Q: What does ωB97M-V//r²SCAN+rVV10 with a CCSD(T) cluster correction give for the reaction O-SiH3* + H2O → O-SiH2(OH)* + H2 (co-reactant's ligand exchange; following O-H* + SiH3(NiPr2) → O-SiH3* + HNiPr2; the grafted Si is bonded to one O of the surface) on hydroxylated (101) surface of α-cristobalite SiO$_{2}$, 4.9 OH nm⁻², all single silanols (lateral cell area of 1.63 nm²) (remark: not checked against measurements)?
A: The precursor-state adsorption energy before reaction (negative = bound) is -0.65 eV, the reaction energy after desorption of the gaseous product, relative to the separated reactants is -1.29 eV, the reaction energy ΔE, separated reactants → adsorbed products (before desorption) is -1.38 eV and the desorption energy of the volatile product is 0.09 eV.

Task: estimate the HSE06 result for Yb-doped polar orthorhombic Hf$_{0.5}$Zr$_{0.5}$O$_{2}$ (Pca2₁) with Yb on 12.5% of cation sites and charge-compensating vacancies on 3.12% of O sites (zero stress, one Hf$_{14}$Zr$_{14}$Yb$_{4}$O$_{62}$ special quasirandom structure (SQS)) (remark: not checked against measurements).
Answer: ε$_{∞}$ (mean) 4.41

Task: estimate the ωB97M-V/C-PCM//B3LYP-D4 result for the breaking of the Si-O bond in a cluster model of SiO$_{2}$, Si(OH)$_{2}$F-OSi(OH)$_{3}$, on reaction with OH⁻ in the aqueous phase (explicit solvation by 2 further H2O, 1 mol dm⁻³ etchant, by an associative mechanism) (remark: this method missed its lab check).
Answer: overall free-energy barrier ΔG‡ (25 °C, largest climb from the reactants or any earlier minimum) 44.9 kJ mol⁻¹ and common logarithm of the transition-state theory (TST) rate per bond per second in 1 molar etchant at 25 °C 4.9

Q: What does ωB97M-V//r²SCAN+rVV10 give for the etch step *AlCl + HCl(g) → *AlCl-Cl + H (on 1 O) (HCl splitting its H-Cl bond; once the site has reacted with 1 HCl) on clean α-Al$_{2}$O$_{3}$(0001) surface (A = 1.37 nm² per surface cell) (remark: not checked against measurements; a barrierless path may exist)?
A: The activation energy from the adsorbed state is 0.83 eV, the E$_{TS}$ relative to the separated reactants is 0.03 eV and the reverse barrier is 0.27 eV.

Q: What does r²SCAN give for an O atom (bonded to 1 Ga and 3 Zn; 2.84 Å from the defect) at interstitial H (charge -1; as H on metal; nearest metals Ga at 1.6 Å, Zn at 1.8 Å, Zn at 2.9 Å, Zn at 3.2 Å and Zn at 3.3 Å) in amorphous form of InGaZnO$_{4}$ (remark: such values missed their lab check; a learned potential made the glass; the structure isn't a minimum in HSE06; usually not the lowest form at this charge)?
A: The C_Q(¹⁷O) is -3.30 MHz and the asymmetry parameter η of the electric field gradient tensor is 0.46.

Task: estimate the rev-vdW-DF2//PBE0-D3(BJ) result for the gas-phase reaction Ni(CH2CHCH2)Cp → Ni(CH2CHCH2) + Cp (remark: not checked against measurements).
Answer: enthalpy of reaction at 298 K 401.1 kJ mol⁻¹

Q: What does ωB97M-V/SMD//B3LYP-D4 give for the intermediate in the aqueous cleavage of the Ge-Si bond of GeHF2-SiH3 (a cluster model of SiGe) by water (3 further explicit waters, in pure water, associative path; at this point: adduct)?
A: The Ge–Si(leaving group) Wiberg bond index is 0.94, the partial charge on the central Ge from IAO population analysis is 1.09 e, the IAO atomic charge on the departing Si atom is 0.40 e and the Ge–O Wiberg index for the newly created bond is 0.65.

Q: What does HSE06 on r²SCAN geometries give for an O vacancy holding one H (charge 0; as H on metal; the missing O was bonded to 1 Ga and 2 Zn; nearest metals Ga at 1.8 Å, Zn at 2.1 Å, Zn at 2.7 Å, Zn at 2.8 Å and Zn at 3.7 Å) in amorphous indium gallium zinc oxide with an atomic ratio of In:Ga:Zn = 1:1:2 (remark: not checked against measurements; a learned potential made the glass; it may ionize in a larger cell; this form is never the stable one in HSE06)?
A: The standard deviation of the complete electron paramagnetic resonance line shape from hyperfine coupling to indium, gallium and hydrogen nuclei is 19.4 mT, the root-mean-square width of the entire electron spin resonance spectrum arising from indium, gallium and hydrogen hyperfine interactions (neglecting the nucleus that broadens it most) is 15.1 mT and the participation ratio P of the spin distribution (~160-atom cell, whole cell = 1) is 0.050.

Q: What does r²SCAN on HSE06 geometries give for an In vacancy defect neighboring a substitutional Ti impurity at the In site in bixbyite In$_{2}$O$_{3}$ (Ia$\bar{3}$, No. 206) (charge -1, spin 1/2, on the In site with 6 O at a mean 2.18 Å and the In site with 6 O at a mean 2.19 Å, about C1 symmetry, nucleus: In with 6 O at 2.10 to 2.27 Å, 2.27 Å from the atom with the most spin) (remark: this charge is never the stable one; the isotropic part lacks core polarization)?
A: The ¹¹⁵In isotropic hyperfine constant is -122 MHz and the ¹¹⁵In anisotropic HF coupling A$_{aniso}$ (A∥ = A$_{iso}$ + 2A_aniso) is -1.53 MHz.

Task: estimate the DD-PBE0 on HSE06 geometries result for N on As's site next to a vacancy of As in zinc-blende GaAs (F-43m) (charge 0, spin 1/2, about C1 symmetry, nucleus: Ga with 1 N at 2.04 Å and 3 As at 2.49 to 2.50 Å, 3.41 Å from the atom with the most spin) (remark: this charge is never the stable one; the isotropic part lacks core polarization).
Answer: isotropic hyperfine parameter a(⁶⁹Ga) 100 MHz and axial hyperfine coupling constant b of ⁶⁹Ga (with A∥ = a + 2b) 4.45 MHz

Q: What does optB88-vdW//rev-vdW-DF2 give for the (131) surface of ZrSi2 (Cmcm) (outer planes as cut: Si/Zr/Si2/ZrSi at depths of 0.0/0.1/0.2/0.4 Å, axes: 3.7 × 14.8 × 3.7 Å) (remark: not checked against measurements)?
A: The surface energy σ is 1.63 J m-2.

Q: What does HSE06 give for a Ge dangling bond (backed by two Si and one Ge) with added H near the interface of SiO2 on relaxed Si0.75Ge0.25(001) (0.9 Å into the Si0.75Ge0.25 from interface 1) (remark: one site in one model; a lower structure may be missing; this method missed its lab check)?
A: The binding energy (positive if bound) relative to interstitial H 8.6 Å into the Si0.75Ge0.25 (Fermi level at the VBM of Si0.75Ge0.25) is 2.02 eV, the binding energy (positive if bound) relative to interstitial H 8.6 Å into the Si0.75Ge0.25 (Fermi level at mid-gap of Si0.75Ge0.25) is 2.50 eV and the binding energy (positive if bound) relative to interstitial H 8.6 Å into the Si0.75Ge0.25 (Fermi level at the CBM of Si0.75Ge0.25) is 1.53 eV.

Q: What does r²SCAN+rVV10 give for the reaction Si (adatom) + Ga (top layer) → Si (top layer) + Ga (adatom) (incorporation of an adatom) on adsorbate-free GaP(110) (lateral cell size 1.25 nm²)?
A: The change in the cell's outward dipole (with Si in the top layer, and the Ga atom that it displaced as an adatom nearby, from the slab with Si as an adatom) is 0.04 e Å.

Task: estimate the transition-state theory on HSE06-D3(BJ)//r²SCAN+rVV10 with a CCSD(T) cluster correction result for the etch step (*Si)(*SiH)2SiH + HBr(g) → (*Si)(*SiH)2SiBr + H2(g) (HBr replacing H) on Si(110) with a monolayer of H (one on each outermost Si atom) (1.25 nm² slab model) (remark: r2SCAN+rVV10 missed its lab check on barriers).
Answer: log10 of the reaction rate per free site in s⁻¹ from the gas phase at 1 Torr and 25 °C -19.9, log10 of the reaction rate per free site in s⁻¹ from the gas phase at 1 Torr and 250 °C -9.9, log10 of the reaction rate per free site in s⁻¹ from the gas phase at 1 Torr and 600 °C -4.5 and log10 of the rate constant in s⁻¹ for passage from the adsorbed state through the TS at 25 °C -12.3

Q: What does RPBE//rev-vdW-DF2 give for the surface reaction cyclo[CH(SiCl)CHCHCHCH](ads) → cyclo[CH(Si)CHCHCHCH](ads) + Cl(ads) on CoSi$_{2}$(110) with mixed Co/Si termination (remark: not checked against measurements)?
A: The ΔE$_{r}$ (each adsorbed species calculated separately) is -0.23 eV.

Task: estimate the rev-vdW-DF2 result for Al[iPrNC(CH3)NiPr](C$_{2}$H$_{5}$) on the (110) face of CoAl exposing both Al and Co atoms (iPr-amd: N,N'-diisopropylacetamidinate).
Answer: total net Bader charge summed over the adsorbate atoms 0.40 e, adsorption-induced work function change at a coverage of one adsorbate per 1.6 nm² -1.00 eV and highest harmonic wavenumber of the adsorbate 3037 cm-1